- Ge-centred dangling bond with Si₂Ge back-bonds near the SiO₂/Si₀.₅Ge₀.₅(001) interface with Si₀.₅Ge₀.₅ at its own relaxed lattice constant, 1.4 Å into the Si0.5Ge0.5 from interface 1, total charge 0, reaction: Ge• + HF → Ge-F + H: LC-ωPBE + transition-state theory with a kT/h prefactor (remark: one path at one site in one model; the released atom ends up bonded, not free; not checked against measurements) base-10 logarithm of the zero-point-corrected forward rate in s⁻¹ at 125 °C -9.0, base-10 logarithm of the zero-point-corrected forward rate in s⁻¹ at 400 °C 0.2, log10(k_reverse [s⁻¹]) at 125 °C, incl. ZPE -3.3, log10(k_reverse [s⁻¹]) at 400 °C, incl. ZPE 3.5